hexagonal yttrium indate [P6_3cm, no. 185], C_O defect (site 3 of 4), 1 in 18
functional: DFT-PBEsol
substitutional energy: 8.77 eV

cubic InAgLaMg [F-43m, no. 216], Pb_In defect, 1 in 8
functional: rVV10
D(E) averaged from about 0.4 eV below to about 0.4 eV above EF: 0.440 states/eV per atom

triclinic AgRb2PS4 [P-1, no. 2], V_Rb⁰ defect (7-fold site), 32-atom cell
functional: DFT-r2SCAN
average nearest-neighbor outward relaxation at the defect site: 0.056 Å
maximum host-atom displacement: 0.698 Å

orthorhombic Pt4Ru4Mo4W3Ta [Immm, no. 71]
functional: DFT-PBEsol
enthalpy of formation: -0.24 eV per atom

BiSb2GaSe6 [Cm]
functional: HSEsol+SOC
calculated bandgap: 0.63 eV

tetragonal Ga2Au2Y [P4/nmm, no. 129]
functional: DFT-r2SCAN
volume per atom: 19.6 A^3/atom

MgTl2SiSe4 [I-42m], (100) surface, 7.9 Å film
functional: DFT-PBEsol
electron affinity (EA): 4.85 eV

tetragonal ULi4O5 [I4/m, no. 87], (1 1 0) surface, 9.5 Å film
functional: DFT-HSE06
mean nearest-neighbor separation: 1.957 Å
extent of the slab's atomic coordinates along the surface normal: 8.085 Å
minimum distance between any two atoms: 1.855 Å

WMo2S3Te3 [Cm], sheet, 1 layer
functional: rVV10
conduction-band effective mass: 0.66 m₀

Mo2Mn2VCo [C2/m]
functional: SG4
calculated bandgap: 0.00 eV

hexagonal niobium(IV) selenide [P6_3/mmc, no. 194], Sn_Nb defect (site 2 of 2), 1 in 12
functional: vdW-DF-C09
D(E) averaged from about 0.4 eV below to about 0.4 eV above EF: 0.602 states/eV per atom

Ru5Pt4 [I4/mmm], Fe substituting for Pt, 1 in 12
functional: DFT-r2SCAN
a-axis lattice constant: 8.159 Å
c: 3.833 Å
average nearest-neighbor distance at the 12-coordinate dopant site: 2.709 Å
volumetric strain based on volume per atom: -0.612 %